DFT results

rSCAN gives TaNbN (P31m) a density of states within about 0.2 eV of the Fermi energy of 0.352 states/eV per atom. SCAN predicts that BaPdZn2 (R-3m) (on the lattice of BaCuZn2) has a density of states within about 0.2 eV of the Fermi energy of 0.579 states/eV per atom and an average Fermi velocity of 5.056 10⁵ m/s. rev-vdW-DF2 gives VMo₂C₂ (R3̄m, no. 166) a density of states within about 0.2 eV of the Fermi energy of 0.569 states/eV per atom. r2SCAN+rVV10 gives TiNbVW (F-43m) (+1.5% biaxial strain in the (001) plane, other dimensions held) a density of states within about 0.2 eV of the Fermi energy of 1.643 states/eV per atom, an average Fermi velocity of 3.759 10⁵ m/s, a strain energy per atom of 9.220 meV per atom and an avg. in-plane stress (+ = tension) of 6.039 GPa. GGA-PBEsol gives ordered Cd₀.₇₅Hg₀.₂₅O (Pm3̄m, no. 221) a density of states within about 0.2 eV of the Fermi energy of 0.119 states/eV per atom. GGA-PBEsol gives SrSe₄ (Cmmm, no. 65) a density of states within about 0.2 eV of the Fermi energy of 0.522 states/eV per atom. DFT-LDA predicts that NiAs-type titanium arsenide (at 4 GPa) has a density of states within about 0.2 eV of the Fermi energy of 0.760 states/eV per atom and an average Fermi velocity of 3.190 10⁵ m/s. DFT-LDA gives ZnNiPtHf (F4̄3m, no. 216) (+1% biaxial strain in the (111) plane) a density of states within about 0.2 eV of the Fermi energy of 0.561 states/eV per atom, an average Fermi velocity of 5.042 10⁵ m/s, a strain energy per atom of 2.438 meV per atom and an avg. in-plane stress (+ = tension) of 2.723 GPa.